| Crystal | Space group | Method | V/N [Å^3/atom] |
|---|---|---|---|
| ZrSn3Se8 | R-3m, no. 166 | r2SCAN meta-GGA | 27.2 |